First-principles data

We ran r²SCAN with HSE06 band edges on a Cl atom occupying an O lattice site in bismuth tetroxide [C2/c] (8f site at (0.18, 0.44, 0.66)) (remark: further charges may be stable) and found that its (1+/1-) CTL below the CBM is 0.14 eV.
We ran HSE06 with spin–orbit coupling on positive charge carriers (holes) in sodium peroxodisulfate [P-1] (remark: The holes are so heavy that they may hop rather than move in bands, which the calculation assumes) and found that its highest power factor normalised by the relaxation time at 300 K is 8.1 ×10¹⁰ W/(m K² s), its highest power factor normalised by the relaxation time at 600 K is 8.7 ×10¹⁰ W/(m K² s) and its highest power factor normalised by the relaxation time at 900 K is 8.2 ×10¹⁰ W/(m K² s).
When Mn3FeO8 [P63mc] is calculated with r²SCAN with spin–orbit coupling, the magnetocrystalline anisotropy energy per unit volume is -0.20 MJ/m³ and the magnetic anisotropy ΔE is -0.039 meV per magnetic atom.
When Ni5SbP [P4/mmm] is calculated with r²SCAN, the width of the energy range where the principal components of Re ε differ in sign is 0.00 eV.
We ran r²SCAN on Sc2Fe [I4/mmm] and found that its elastic constant C12 is 15.4 GPa.
We ran HSE06 with spin–orbit coupling on YInSe2 [R-3m] and found that its Seebeck coefficient α at 600 K without doping is 484 μV K⁻¹ and its Seebeck coefficient α at 900 K without doping is 300 μV K⁻¹.
When Ca6PtSb2 [P-62m] is calculated with r²SCAN+rVV10, the elastic constant C11 is 72.3 GPa, the elastic constant C12 is 31.7 GPa, the elastic constant C13 is 27.3 GPa, the elastic constant C33 is 74.7 GPa and the elastic constant C44 is 21.4 GPa.
When VSeS [R-3m] is calculated with r²SCAN with spin–orbit coupling, the magnetocrystalline anisotropy energy per unit volume is -1.50 MJ/m³ and the magnetic anisotropy ΔE is -0.54 meV per magnetic atom.